Compound & System & Functional & Remark & γ_surf (mean of both faces, relative to the crystal and free HF at 0 K) [J/m²] & E_form from bulk monoclinic P21/c and free molecular HF at 0 K [meV per cation] & Reaction energy per HF taken up by the bare film (negative if exothermic) [eV] \\
\hline
slab model of the monoclinic ZrO₂ (011) surface (P21/c, free-standing, 8 cation layers) & with 1 HF taken up on each face per 38 Å² cell & PBEsol on r2SCAN+rVV10 geometries & not checked against measurements & 0.40 & 117.5 & -2.589 \\